DFT results

Al3 Cu1 Pd2 Zr3 [P-62m, #189] | r²SCAN | reflectivity at 450 nm 54 % | reflectivity at 550 nm 58 % | reflectivity at 633 nm 58 % | reflectivity at 650 nm 59 %
Pd6Au2Bi [C2/m] | r²SCAN | Bader volume averaged over Pd sites 15.8 Å^3 | Bader volume averaged over Au sites 18.1 Å^3 | Bader volume averaged over Bi sites 18.4 Å^3
ScHf2Ni4Si4 [Immm] | r²SCAN | E_f -0.88 eV/atom
CuTeSe2 [Cm] | r²SCAN+rVV10 | E_f -0.01 eV/atom
Au5GeBi2 [Cm] | r²SCAN | electronic density of states at the Fermi level N(EF) 0.31 per eV per atom
Ag1 Ba1 F4 [Cmcm, #63] | r²SCAN | electric field gradient Vzz at Ag -4.38 ×10²¹ V/m² | EFG asymmetry parameter η at the Ag site 0.36 | electric field gradient Vzz at Ba 11.2 ×10²¹ V/m² | EFG asymmetry parameter η at the Ba site 0.53 | absolute value of eQV_zz/h at the barium nucleus 63.9 MHz | highest nuclear quadrupole resonance frequency of barium 33.4 MHz
NdBi2O4Cl [P4/mmm] | r²SCAN | C11 170 GPa | C12 84.7 GPa | C13 30.6 GPa | C33 86.9 GPa | C44 16.8 GPa | C66 79.9 GPa
Fe5 Sc1 Ti4 [P4/mmm, #123] | r²SCAN (remark: metallic, and in good metals electrons carry most of the heat) | B/G ratio 1.81 | longitudinal sound velocity vL 7.06 km s⁻¹ | shear-wave speed cs 3.98 km s⁻¹ | mean sound velocity vm 4.43 km s⁻¹ | Debye temperature θD 560 K | minimum lattice thermal conductivity 1.5 W m-1 K-1
C3 S2 Sc6 [C2/m, #12] | r²SCAN | electronic density of states at the Fermi level N(EF) 0.31 per eV per atom
O2 Rb2 S1 Sn1 [Cmcm, #63] | r²SCAN | electric field gradient Vzz at Rb -2.35 ×10²¹ V/m² | EFG asymmetry parameter η at the Rb site 0.88 | absolute value of eQV_zz/h at the rubidium nucleus 7.58 MHz | highest nuclear quadrupole resonance frequency of rubidium 4.26 MHz | electric field gradient Vzz at Sn -4.36 ×10²¹ V/m² | EFG asymmetry parameter η at the Sn site 0.09
Rb3SrCa2Cl9 [P-3m1] | HSE06 | calculated bandgap energy 6.24 eV
Ca1 P1 S4 [P-1, #2] | r²SCAN+rVV10 | electric field gradient Vzz at Ca 1.70 ×10²¹ V/m² | EFG asymmetry parameter η at the Ca site 0.84 | absolute value of eQV_zz/h at the calcium nucleus 1.68 MHz | highest nuclear quadrupole resonance frequency of calcium 0.332 MHz | electric field gradient Vzz at P 4.98 ×10²¹ V/m² | EFG asymmetry parameter η at the P site 0.38
Li1 Nb1 O6 Y2 [P21/c, #14] | HSE06 | calculated bandgap energy 5.15 eV
F6 Na3 Zn1 [P21/c, #14] | r²SCAN | distance to the convex hull 0.0 meV atom⁻¹ | E_coh per atom 3.58 eV/atom | calculated density 3.38 g/cm^3
B4 Hf3 [Immm, #71] | r²SCAN | DOS(EF) (with SOC) 0.24 per eV per atom | cohesion energy calculated with SO coupling 7.03 eV/atom
La3 O16 Sr1 V4 [P-4m2, #115] | r²SCAN | plasma energy 0.83 eV | Fermi velocity vF (rms) 1.01 ×10⁵ m/s | interconnect figure of merit ρλ 76.8 ×10⁻¹⁶ Ω m² | lowest plasma frequency ωp 0.73 eV | plasma frequency along the direction where it is highest 0.88 eV | product of bulk resistivity and mean free path (ρ0λ) along the optimal axis 70.0 ×10⁻¹⁶ Ω m²
K6 O7 Si2 [P21/c, #14] | r²SCAN+SOC | Eg (r2SCAN+SOC) 4.26 eV
Pd2 Pt1 Ti1 [P4/mmm, #123] | r²SCAN | interband ε2 averaged over 800–2500 nm 29
Ni2RuSe4 [P-1] | r²SCAN | C24 21.4 GPa | C25 -5.4 GPa | C26 3.4 GPa | C34 -10.2 GPa | C35 -16.1 GPa | C36 -1.5 GPa
Cr1 Sb3 Y1 [Pbcm, #57] | r²SCAN | Y 4d projected DOS at the Fermi level (states/eV per Y atom) 0.37 | Cr 3d projected DOS at the Fermi level (states/eV per Cr atom) 0.53 | Sb 5s projected DOS at the Fermi level (states/eV per Sb atom) 0.040 | Sb 5p projected DOS at the Fermi level (states/eV per Sb atom) 0.29
F11 Li3 Ni5 O1 [P1, #1] | r²SCAN+U | shortest Li–F bond length 1.89 Å | shortest Ni–O bond length 1.90 Å | shortest Ni–F bond length 1.99 Å
Am1 Fe1 O6 Sr2 [Fm-3m, #225] | r²SCAN+U shifted to the HSE06 gap | direct absorption coefficient at 589 nm 0.00 per μm | theoretical maximum power conversion efficiency of a 0.5 μm thick solar cell from direct absorption 4.9 %
Au1 Mg5 [Cmcm, #63] | r²SCAN | electronic density of states at the Fermi level N(EF) 0.37 per eV per atom
C1 In1 Y2 [P63/mmc, #194] | r²SCAN | plasma energy 3.29 eV | Fermi velocity vF (rms) 3.78 ×10⁵ m/s | interconnect figure of merit ρλ 28.9 ×10⁻¹⁶ Ω m² | lowest plasma frequency ωp 0.65 eV | plasma frequency along the direction where it is highest 4.01 eV | product of bulk resistivity and mean free path (ρ0λ) along the optimal axis 20.8 ×10⁻¹⁶ Ω m²